Calculated properties

Crystal & Symmetry & Functional & Result \\
\hline
CaV$_{2}$(PO$_{4}$)$_{2}$F$_{2}$ & C2, monoclinic & r2SCAN+U & magnetization M 0.00 μ_B/atom \\
Cu$_{2}$MgSiSe$_{4}$ (1 1 0) surface & Pmn2$_{1}$, orthorhombic & r2SCAN+rVV10 & E$_{surf}$ 0.42 J/m^2 \\